DFT results

Task: estimate the ωB97M-V//ωB97X-D3(BJ) result for the electron-induced ion-pair dissociation of gaseous Mo(CO)4(NH3) into CO⁺ and Mo(CO)3(NH3)⁻ (remark: not checked against measurements).
Answer: thermochemical onset at 0 K 15.06 eV

Task: estimate the ωB97M-V//ωB97X-D3(BJ) result for the gas-phase dissociative ionization e⁻ + RuO2Br → RuO2 + Br⁺ + 2 e⁻ (remark: not checked against measurements).
Answer: thermochemical onset at 0 K 14.16 eV

Task: estimate the PBE0-D3(BJ)//ωB97X-D3(BJ) result for dissociative electron capture by CF3OCH3 in the gas phase giving CF3O + CH3⁻ (parent molecule: methyl trifluoromethyl ether) (remark: not checked against measurements).
Answer: thermochemical onset at 0 K 4.04 eV

Task: estimate the ωB97M-V//ωB97X-D3(BJ) result for the gas-phase dissociative ionization e⁻ + GaMe3(NMe3) → GaMe3⁺ + NMe3 + 2 e⁻ (remark: not checked against measurements).
Answer: thermochemical onset at 0 K 9.45 eV

Task: estimate the PBE0-D3(BJ)//ωB97X-D3(BJ) result for the gas-phase dissociative electron attachment e⁻ + ZrCpF → ZrCp + F⁻ (remark: not checked against measurements; a ground state's spin is unsure).
Answer: thermochemical onset at 0 K 3.48 eV

Task: estimate the B2GP-PLYP-D3(BJ)//ωB97X-D3(BJ) result for the electron-induced ion-pair dissociation of gaseous ZrF4(PH3) into PH3⁺ and ZrF4⁻ (remark: not checked against measurements).
Answer: thermochemical onset at 0 K 9.59 eV

Q: What does B2GP-PLYP-D3(BJ)//ωB97X-D3(BJ) give for the electron-impact fragmentation of BCl(OH)2 gas into the positive ion BCl(OH)⁺ and the negative ion OH⁻ (remark: not checked against measurements)?
A: The thermochemical onset at 0 K is 11.51 eV.

Task: estimate the CCSD(T)//ωB97X-D3(BJ) result for the reaction CFClBr(g) + e⁻ → CClBr⁺(g) + F(g) + 2e⁻ (remark: not checked against measurements).
Answer: thermochemical onset at 0 K 13.12 eV

Q: What does r2SCAN-D4//ωB97X-D3(BJ) give for the gas-phase dissociative electron attachment e⁻ + Hf(CF3)Cl3 → Hf(CF3)Cl2⁻ + Cl (remark: not checked against measurements)?
A: The thermochemical onset at 0 K is 3.88 eV.

Task: estimate the PBE0-D3(BJ)//ωB97X-D3(BJ) result for the gas-phase dissociative electron attachment e⁻ + RuBr2(CO)4 → RuBr2(CO)3⁻ + CO (remark: not checked against measurements).
Answer: thermochemical onset at 0 K -1.60 eV

Q: What does ωB97M-V//ωB97X-D3(BJ) give for the gas-phase dissociative ionization e⁻ + NbF4(NHMe) → NbF4 + NHMe⁺ (rearranged) + 2 e⁻ (remark: not checked against measurements)?
A: The thermochemical onset at 0 K is 9.18 eV.

Q: What does r2SCAN-D4//ωB97X-D3(BJ) give for electron-impact ion-pair formation from gas-phase SiClBrI giving SiClBr⁺ and I⁻ (remark: not checked against measurements)?
A: The thermochemical onset at 0 K is 7.86 eV.

Q: What does CCSD(T)//ωB97X-D3(BJ) give for the gas-phase reaction e + RuH2Cl → RuHCl + H⁺ + 2e (remark: not checked against measurements; a species has a lower, rearranged form; a ground state's spin is unsure)?
A: The thermochemical onset at 0 K is 16.09 eV.

Task: estimate the ωB97M-V//ωB97X-D3(BJ) result for the reaction HfO2(g) + e⁻ → HfO⁺(g) + O(g) + 2e⁻ (remark: not checked against measurements).
Answer: thermochemical onset at 0 K 13.26 eV

Task: estimate the PBE0-D3(BJ)//ωB97X-D3(BJ) result for the gas-phase dissociative ionization e⁻ + BHMe → BMe⁺ + H + 2 e⁻ (remark: not checked against measurements).
Answer: thermochemical onset at 0 K 11.85 eV

Task: estimate the B2GP-PLYP-D3(BJ)//ωB97X-D3(BJ) result for the gas-phase dissociative electron attachment e⁻ + Si(allyl)(OMe)3 → Si(OMe)3⁻ + allyl (remark: not checked against measurements).
Answer: thermochemical onset at 0 K 2.12 eV

Task: estimate the B2GP-PLYP-D3(BJ)//ωB97X-D3(BJ) result for dissociative electron capture by Nb(NH2)3 in the gas phase giving Nb(NH2)2 + NH2⁻ (remark: not checked against measurements).
Answer: thermochemical onset at 0 K 3.28 eV

Task: estimate the r2SCAN-D4//ωB97X-D3(BJ) result for the gas-phase dissociative ionization e⁻ + Hf(tBu)Cl3 → Hf(tBu)Cl2 + Cl⁺ + 2 e⁻ (remark: not checked against measurements).
Answer: thermochemical onset at 0 K 18.41 eV

Q: What does CCSD(T)//ωB97X-D3(BJ) give for the electron-attachment-induced cleavage of vapor-phase GaH2(OH) into neutral GaH(OH) and the atomic hydrogen anion (remark: not checked against measurements)?
A: The thermochemical onset at 0 K is 2.67 eV.

Q: What does PBE0-D3(BJ)//ωB97X-D3(BJ) give for the gas-phase dissociative ionization e⁻ + GeH3(NEt2) → GeH2(NEt2)⁺ + H + 2 e⁻ (remark: not checked against measurements)?
A: The thermochemical onset at 0 K is 9.51 eV.

Task: estimate the CCSD(T)//ωB97X-D3(BJ) result for the gas-phase reaction e + XeF4 → XeF3 + F⁺ + 2e (remark: not checked against measurements).
Answer: thermochemical onset at 0 K 19.83 eV

Q: What does B2GP-PLYP-D3(BJ)//ωB97X-D3(BJ) give for the gas-phase dissociative electron attachment e⁻ + Ru(CO)3(CNMe) → Ru(CO)3⁻ + CNMe (CNMe: methyl isocyanide) (remark: not checked against measurements)?
A: The thermochemical onset at 0 K is 0.17 eV.

Q: What does CCSD(T)//ωB97X-D3(BJ) give for the gas-phase dissociative electron attachment e⁻ + TiCp(NH2) → Ti(NH2) + Cp⁻ (remark: not checked against measurements)?
A: The thermochemical onset at 0 K is 2.87 eV.

Task: estimate the ωB97M-V//ωB97X-D3(BJ) result for the dissociative (e,2e) reaction of gas-phase ZnH leading to H⁺ and atomic Zn (remark: not checked against measurements).
Answer: thermochemical onset at 0 K 14.35 eV

Task: estimate the CCSD(T)//ωB97X-D3(BJ) result for the gas-phase electron-impact dissociative ionization Pt(OH)2 + e⁻ → OH⁺ + Pt(OH) + 2e⁻ (remark: not checked against measurements; a ground state's spin is unsure).
Answer: thermochemical onset at 0 K 16.37 eV

Q: What does r2SCAN-D4//ωB97X-D3(BJ) give for the gas-phase reaction e + P2H4 → PH2PH + H⁺ + 2e (parent molecule: diphosphane) (remark: not checked against measurements)?
A: The thermochemical onset at 0 K is 16.77 eV.

Task: estimate the ωB97M-V//ωB97X-D3(BJ) result for the dipolar dissociation (DD) channel e⁻ + HNC → [CN]⁻ + H⁺ + e⁻ (gas phase) (parent molecule: hydrogen isocyanide) (remark: not checked against measurements).
Answer: thermochemical onset at 0 K 14.39 eV

Task: estimate the B2GP-PLYP-D3(BJ)//ωB97X-D3(BJ) result for the gas-phase dissociative electron attachment e⁻ + PH2Br → PHBr + H⁻ (remark: not checked against measurements).
Answer: thermochemical onset at 0 K 2.65 eV

Q: What does B2GP-PLYP-D3(BJ)//ωB97X-D3(BJ) give for free-electron attachment to gas-phase Nb(NH2) producing the atomic niobium anion and neutral NH2 (remark: not checked against measurements; an atom's spin-orbit lowering may be too small)?
A: The thermochemical onset at 0 K is 3.23 eV.

Q: What does PBE0-D3(BJ)//ωB97X-D3(BJ) give for the gas-phase dissociative electron attachment e⁻ + Et2S → CH3CH2SCH2CH2⁻ (as loosely held pieces) + H (parent molecule: diethyl sulfide) (remark: not checked against measurements)?
A: The thermochemical onset at 0 K is 2.62 eV.

Q: What does r2SCAN-D4//ωB97X-D3(BJ) give for dissociative electron capture by gaseous IrF2Cl2 to give IrFCl2⁻ and atomic fluorine (remark: not checked against measurements)?
A: The thermochemical onset at 0 K is 0.81 eV.

Task: estimate the PBE0-D3(BJ)//ωB97X-D3(BJ) result for the gas-phase dissociative ionization e⁻ + Hf(EtCp)(NMe2)2 → Hf(EtCp)(NMe2) + NMe2⁺ + 2 e⁻ (remark: not checked against measurements; a ground state's spin is unsure; the ion is taken intact, though it has a lower isomer).
Answer: thermochemical onset at 0 K 12.61 eV